crystal, space group, case, method, remark, "log10 of H's tracer diffusion coefficient (or its upper limit) at 600 K with 2% of its sites empty, in dynamics under a potential corrected by DFT [cm²/s]", log ionic conductivity of H (or its upper limit) at 600 K with 2% of its sites empty [log₁₀ of S/cm]
perovskite CsCaH3, Pm-3m, "element: H, temperature: 600, vacancies: 2", "PET-MAD corrected by r2SCAN, by classical dynamics", an upper limit, -7.41, -2.34
alpha-sodium aluminum hexahydride, -, -, "PET-MAD corrected by r2SCAN, by classical dynamics", an upper limit, -6.27, -1.06
Cs3H5Pd, P4/mbm, -, "PET-MAD corrected by r2SCAN, by classical dynamics", an upper limit, -7.92, -3.11
BaH3Na, Pnma, "element: H, temperature: 600, vacancies: 2", "PET-MAD corrected by r2SCAN, by classical dynamics", -, -5.31, -0.17